Simulation summary

- shorted thin-film capacitor of wurtzite-structured Ga0.67Sc0.33N(0001) with Ti-terminated TiC(111) as top and bottom electrodes, 8 cation layers thick, ordered alloy with zigzag minority-cation chains, rock-salt TiC strained to match the film, single domain: r²SCAN+rVV10 (remark: not checked against measurements; the electrode is strained by up to 6.3%; an interface reacted; rough, as the potential in the film isn't linear) electric displacement field in the film's middle 112.6 μC/cm²